First-principles data

Within r2SCAN+rVV10, the etch step (*O)SiF3 + NH3(g) → *OH + SiF3(NH2)(g) (NH3 breaking the last Si-O back bond; once the site has reacted with 2 HF) on α-cristobalite SiO2(101) with 4.9 single silanols per nm² (1.63 nm² cell) (remark: this method missed its lab check on barriers; a higher saddle may lie on the way; a lower path may exist) is found to have an activation energy from the adsorbed state of 1.59 eV, a transition-state energy minus the sum of the isolated reactant energies of 0.62 eV, a transition-state energy relative to the adsorbed products of 0.72 eV and an overall energy barrier (largest increase from any state to a subsequent one, including desorption) of 1.63 eV.
The reaction SiHCl3(g) → SiCl3* + H* (dissociative adsorption) at neighbouring atoms of two dimers in one row (bare Si and bare Si) on clean Si(001)-(2×1) (2.36 nm² surface cell) was studied in RPBE//r2SCAN+rVV10 (remark: r2SCAN+rVV10 missed its lab check on barriers; the path was followed in a higher electronic state), where its activation energy from the adsorbed state equals 0.34 eV, its ΔE‡ measured from the infinitely separated reactants equals 0.51 eV, its reverse activation barrier Ea(rev) equals 1.81 eV and its energetic span δE, max(Ej − Ei) with state j after state i equals 0.51 eV.
The reaction O-H* + O-Hf(NEtMe)3* → (O)2Hf(NEtMe)2* + HNEtMe (later ligand exchange; following O-H* + Hf(NEtMe)4 → O-Hf(NEtMe)3* + HNEtMe; the grafted Hf is bonded to two O of the surface) on hydroxylated monoclinic HfO2(-111) with 2.3 terminal and 2.3 bridging OH/nm² (1.31 nm² surface cell) was studied in HSE06-D3(BJ)//r2SCAN+rVV10 (remark: r2SCAN+rVV10 missed its lab check on barriers; a higher saddle may lie on the way), where its activation energy equals 1.22 eV, its barrier for the back reaction of the adsorbed products equals 0.48 eV and its overall energy barrier including desorption (largest rise from any state to a later one) equals 1.60 eV.
Within ωB97M-V//r2SCAN+rVV10, the reaction N-H* + SiMe3(NMe2) → N-SiMe3* + HNMe2 (SiMe3(NMe2) = (dimethylamino)trimethylsilane) on (0001) face of beta-Si3N4 carrying 6.0 silicon-hydrogen bonds and 6.0 NH groups per square nanometre (1.50 nm² supercell) (remark: r2SCAN+rVV10 missed its lab check on barriers) is found to have an activation barrier from the adsorbed state of 2.03 eV and a transition-state level, with the zero of energy at the separated reactants of 1.37 eV.
The etch step (*Si)2GeF2 + HF(g) → (*Si)GeF3 + *SiH (HF breaking the Ge-Si back bond; once the site has reacted with 1 F2) on Si0.5Ge0.5(100)-(2×1), with one F on each dimer atom (at a site where one Ge atom starts bonded to F at 1.72, F at 1.77, Si at 2.39, Si at 2.40 Å, 1.22 nm² cell) was studied in ωB97M-V//r2SCAN+rVV10 with a CCSD(T) cluster correction (remark: r2SCAN+rVV10 missed its lab check on barriers; one random arrangement of the alloy), where its activation energy from the adsorbed state equals 2.33 eV, its relative energy of the transition state, with the separated reactants as zero equals 1.82 eV and its barrier height for the reverse reaction equals 2.06 eV.